Computed values

We ran ωB97X-D3(BJ) on gaseous Rh(hfac)(CO)⁻ (doublet, anion of: carbonyl(hexafluoroacetylacetonato)rhodium) and found that its zero-point energy is 2.021 eV.
We ran ωB97X-D3(BJ) on gaseous Ru(allyl)Cl(CO)2⁻ (doublet, anion of: (allyl)dicarbonylchlororuthenium) and found that its zero-point energy is 2.415 eV.
When gaseous Fe(C2Me2)(CO)3⁺ (quartet, cation of: (2-butyne)tricarbonyliron) is calculated with ωB97X-D3(BJ) (remark: a ground state's spin is unsure), the zero-point energy is 2.954 eV.
When gaseous ZrCl2(NMe2)⁺ (singlet, cation of: dichloro(dimethylamido)zirconium) is calculated with ωB97X-D3(BJ), the zero-point energy is 2.321 eV.
We ran ωB97X-D3(BJ) on gaseous Al(SiMe3)Cl2⁺ (doublet, cation of: dichloro(trimethylsilyl)aluminium) and found that its zero-point energy is 3.124 eV.
When gaseous BCl(AsH3) (name: (arsine)chloroboron) is calculated with ωB97X-D3(BJ) (remark: the neutral has a lower form), the zero-point energy is 0.698 eV, the lowest harmonic wavenumber is 43 cm-1 and the highest harmonic wavenumber is 2292 cm-1.
We ran ωB97X-D3(BJ) on gaseous GeMe⁺ (singlet, cation of: methylgermanium) and found that its zero-point energy is 0.927 eV, its lowest harmonic wavenumber is 532 cm-1 and its highest harmonic wavenumber is 3107 cm-1.
When gaseous FeF2(CO)⁻ (quartet, anion of: carbonyldifluoroiron) is calculated with ωB97X-D3(BJ), the zero-point energy is 0.278 eV, the lowest harmonic wavenumber is 79 cm-1 and the highest harmonic wavenumber is 1960 cm-1.
We ran ωB97X-D3(BJ) on gaseous ZrCp2⁻ (quartet, anion of: bis(cyclopentadienyl)zirconium) and found that its zero-point energy is 4.522 eV.
When gaseous Rh(C5Me5)(CO)⁺ (doublet, cation of: carbonyl(pentamethylcyclopentadienyl)rhodium) is calculated with ωB97X-D3(BJ), the zero-point energy is 6.307 eV.
When gaseous Ge(OMe)3⁻ (singlet, anion of: trimethoxogermanium) is calculated with ωB97X-D3(BJ), the zero-point energy is 3.373 eV.
When gaseous Sb(OEt)2⁻ (singlet, anion of: diethoxoantimony) is calculated with ωB97X-D3(BJ), the zero-point energy is 3.792 eV.
We ran ωB97X-D3(BJ) on gaseous POCl2⁻ (singlet, anion of: dichlorooxophosphorus) and found that its zero-point energy is 0.168 eV.
We ran ωB97X-D3(BJ) on gaseous HfCl4(PMe3)⁻ (doublet, anion of: tetrachloro(trimethylphosphine)hafnium) and found that its zero-point energy is 3.247 eV.
When gaseous WH2Cl⁺ (triplet, cation of: chlorodihydridotungsten) is calculated with ωB97X-D3(BJ), the zero-point energy is 0.376 eV.
When gaseous Si(vinyl)Cl⁺ (doublet, cation of: chloro(vinyl)silicon) is calculated with ωB97X-D3(BJ), the zero-point energy is 1.204 eV, the lowest harmonic wavenumber is 86 cm-1 and the highest harmonic wavenumber is 3252 cm-1.
We ran ωB97X-D3(BJ) on gaseous InCl2(NEtMe)⁻ (doublet, anion of: dichloro(ethylmethylamido)indium) and found that its zero-point energy is 3.026 eV.
We ran ωB97X-D3(BJ) on gaseous TMDSO⁺ (doublet, cation of: 1,1,3,3-tetramethyldisiloxane) and found that its zero-point energy is 4.578 eV.
We ran ωB97X-D3(BJ) on gaseous W(CO)2(NO) (name: dicarbonyl(nitrosyl)tungsten) and found that its zero-point energy is 0.643 eV, its lowest harmonic wavenumber is 61 cm-1 and its highest harmonic wavenumber is 2084 cm-1.
We ran ωB97X-D3(BJ) on gaseous NbBr2 (name: niobium dibromide) and found that its zero-point energy is 0.036 eV.
We ran ωB97X-D3(BJ) on gaseous InI3⁺ (doublet, cation of: indium triiodide) and found that its zero-point energy is 0.051 eV.
When gaseous SnF(dmamp)⁺ (doublet, cation of: (1-dimethylamino-2-methyl-2-propoxo)fluorotin) is calculated with ωB97X-D3(BJ), the zero-point energy is 5.562 eV.
When gaseous pyrazine is calculated with ωB97X-D3(BJ), the zero-point energy is 2.113 eV.
When gaseous IrOF3⁻ (quartet, anion of: trifluorooxoiridium) is calculated with ωB97X-D3(BJ) (remark: a ground state's spin is unsure), the zero-point energy is 0.236 eV, the lowest harmonic wavenumber is 129 cm-1 and the highest harmonic wavenumber is 912 cm-1.